compound	symmetry	theory	remark	result
Sb1 Se2 Sn1	P21/m, #11	r2SCAN+rVV10	-	elastic constant C11 39.4 GPa; elastic constant C12 24.4 GPa; elastic constant C13 16.8 GPa; elastic constant C22 55.1 GPa; elastic constant C23 15.3 GPa; elastic constant C33 45.9 GPa
Cu1 O6 Sb1 Sn1	P42nm, #102	DFT-r2SCAN	-	elastic constant C11 251 GPa; elastic constant C12 170 GPa; elastic constant C13 137 GPa; elastic constant C33 426 GPa; elastic constant C44 104 GPa; elastic constant C66 187 GPa
Hf1 Mg1 Mn1 S4	Imma, #74	DFT-r2SCAN	-	elastic constant C11 103 GPa; elastic constant C12 38.5 GPa; elastic constant C13 61.7 GPa; elastic constant C22 137 GPa; elastic constant C23 58.4 GPa; elastic constant C33 89.2 GPa
Cs2Ca2P6O18·2H2O	P21/c, #14	DFT-r2SCAN	-	elastic constant C11 59.7 GPa; elastic constant C12 25.1 GPa; elastic constant C13 21.7 GPa; elastic constant C22 53.5 GPa; elastic constant C23 16.7 GPa; elastic constant C33 54.2 GPa
Cu1 Mg2 Pt9	P4/mmm, #123	DFT-r2SCAN	-	elastic constant C11 291 GPa; elastic constant C12 180 GPa; elastic constant C13 179 GPa; elastic constant C33 292 GPa; elastic constant C44 101 GPa; elastic constant C66 102 GPa
Zr15N16	P-1	DFT-r2SCAN	-	elastic constant C11 449 GPa; elastic constant C12 144 GPa; elastic constant C13 150 GPa; elastic constant C22 473 GPa; elastic constant C23 123 GPa; elastic constant C33 470 GPa
Ge1 Te4 Zr1	Cmc21, #36	r2SCAN+rVV10	-	elastic constant C11 89.6 GPa; elastic constant C12 14.2 GPa; elastic constant C13 13.9 GPa; elastic constant C22 31.1 GPa; elastic constant C23 14.9 GPa; elastic constant C33 73.7 GPa
Bi2Ti3(PO4)6	R3	DFT-r2SCAN	-	elastic constant C15 0.8 GPa
C12H12F4O8Zn	P-1, #2	r2SCAN+rVV10	-	elastic constant C45 -8.2 GPa; elastic constant C46 -3.1 GPa; elastic constant C56 5.8 GPa
B12 Cu2 Na2 O21	C2/c, #15	DFT-r2SCAN	-	elastic constant C11 49.3 GPa; elastic constant C12 20.6 GPa; elastic constant C13 11.2 GPa; elastic constant C22 41.0 GPa; elastic constant C23 12.0 GPa; elastic constant C33 160 GPa
Au3 Y4 Zn1	Pmm2, #25	DFT-r2SCAN	elastically unstable	elastic constant C11 96.4 GPa; elastic constant C12 65.7 GPa; elastic constant C13 62.0 GPa; elastic constant C22 121 GPa; elastic constant C23 72.2 GPa; elastic constant C33 129 GPa
C5 Ta2 Zr4	C2/m, #12	DFT-r2SCAN	-	elastic constant C46 20.2 GPa
NaZn2(SO3)2(OH)·H2O	P-1, #2	r2SCAN+rVV10	-	elastic constant C11 136 GPa; elastic constant C12 40.6 GPa; elastic constant C13 37.5 GPa; elastic constant C22 71.2 GPa; elastic constant C23 40.9 GPa; elastic constant C33 85.3 GPa
Al2 Ta1 Ti5	Pbam, #55	DFT-r2SCAN	-	elastic constant C44 110 GPa; elastic constant C55 111 GPa; elastic constant C66 31.4 GPa
Mo3S4	R-3	DFT-r2SCAN	-	elastic constant C15 -3.6 GPa
Mg3In2Se6	R3	r2SCAN+rVV10	-	elastic constant C11 53.7 GPa; elastic constant C12 26.6 GPa; elastic constant C13 21.3 GPa; elastic constant C33 67.8 GPa; elastic constant C44 14.5 GPa; elastic constant C14 -0.1 GPa
P1 Rb3 S4	Pnma, #62	r2SCAN+rVV10	-	elastic constant C11 34.7 GPa; elastic constant C12 16.4 GPa; elastic constant C13 13.7 GPa; elastic constant C22 30.8 GPa; elastic constant C23 14.4 GPa; elastic constant C33 35.1 GPa
LaY3S4	Cmmm	DFT-r2SCAN	-	elastic constant C11 154 GPa; elastic constant C12 28.8 GPa; elastic constant C13 104 GPa; elastic constant C22 229 GPa; elastic constant C23 28.1 GPa; elastic constant C33 153 GPa
TaNiRuPd	Pmmm	DFT-r2SCAN	-	elastic constant C44 164 GPa; elastic constant C55 149 GPa; elastic constant C66 169 GPa
As1 Sb3 Se6	P21/m, #11	r2SCAN+rVV10	elastically unstable	elastic constant C46 5.3 GPa
B3 H1 Li1 Na1 O8 Si1	P21/c, #14	DFT-r2SCAN	-	elastic constant C46 12.5 GPa
Cl6 Gd3 N1	P-1, #2	DFT-r2SCAN	-	elastic constant C45 2.1 GPa; elastic constant C46 -1.0 GPa; elastic constant C56 2.3 GPa
VFe5	P4/mmm	DFT-r2SCAN	-	elastic constant C11 236 GPa; elastic constant C12 113 GPa; elastic constant C13 116 GPa; elastic constant C33 244 GPa; elastic constant C44 97.0 GPa; elastic constant C66 104 GPa
BaCu3As3	Pm-3n	DFT-r2SCAN	-	elastic constant C11 87.9 GPa; elastic constant C12 67.5 GPa; elastic constant C44 21.8 GPa
O3 Sb1 Y3	C2/m, #12	DFT-r2SCAN	-	elastic constant C44 43.9 GPa; elastic constant C55 51.7 GPa; elastic constant C66 49.8 GPa; elastic constant C15 6.6 GPa; elastic constant C25 4.2 GPa; elastic constant C35 -7.4 GPa
Cu2 Si1 Te3	Imm2, #44	r2SCAN+rVV10	-	elastic constant C11 97.1 GPa; elastic constant C12 31.4 GPa; elastic constant C13 54.8 GPa; elastic constant C22 111 GPa; elastic constant C23 45.4 GPa; elastic constant C33 83.0 GPa
Ti3VC2As2	P3m1	DFT-r2SCAN	-	elastic constant C11 255 GPa; elastic constant C12 166 GPa; elastic constant C13 137 GPa; elastic constant C33 317 GPa; elastic constant C44 165 GPa; elastic constant C14 1.9 GPa
Ca1 Cu1 Si3 Y1	Fmmm, #69	DFT-r2SCAN	-	elastic constant C11 218 GPa; elastic constant C12 36.4 GPa; elastic constant C13 59.7 GPa; elastic constant C22 130 GPa; elastic constant C23 35.7 GPa; elastic constant C33 216 GPa
Sr3CuPtO6	C2/c	DFT-r2SCAN	-	elastic constant C11 166 GPa; elastic constant C12 79.9 GPa; elastic constant C13 80.0 GPa; elastic constant C22 163 GPa; elastic constant C23 58.3 GPa; elastic constant C33 207 GPa
I4 Li2 Zn1	Pnma, #62	r2SCAN+rVV10	-	elastic constant C11 31.3 GPa; elastic constant C12 11.9 GPa; elastic constant C13 10.0 GPa; elastic constant C22 30.3 GPa; elastic constant C23 9.4 GPa; elastic constant C33 45.7 GPa
Ba1 Cr2 Fe1 O8	P-1, #2	r2SCAN+U	-	elastic constant C45 1.3 GPa; elastic constant C46 1.1 GPa; elastic constant C56 9.8 GPa
Ga3 Ir4 La2 Sc1	P-4m2, #115	DFT-r2SCAN	-	elastic constant C11 185 GPa; elastic constant C12 92.6 GPa; elastic constant C13 112 GPa; elastic constant C33 189 GPa; elastic constant C44 21.5 GPa; elastic constant C66 51.6 GPa